{"formula": "clean Si(001)-2×1 at an in-plane strain of +1.5%", "case": "neutral Te atom on Si's site, surface supercell of 2.44 nm²", "xc": "r2SCAN+rVV10", "remark": "this method missed its lab check; its electronic state is in doubt; may include the trapping of the dopant's carrier", "segregation energy from layer 9 to layer 3 (between dimer rows), negative if favorable [eV]": -0.79, "segregation energy from the ninth to the third atomic layer (under a dimer row), negative if favourable [eV]": -0.74, "segregation energy from layer 9 to layer 4 (between dimer rows), negative if favorable [eV]": -0.71}